Q: What does DFT (PBEsol) give for PbZn2CdSSe3 (space group Pmm2) (remark: doubtful: the cell and its end members may not have kept one structure)?
A: The excess enthalpy over a mechanical mixture of Pmm2 PbCd3SSe3 and Pmm2 PbZn3SSe3 is 10.67 meV per atom.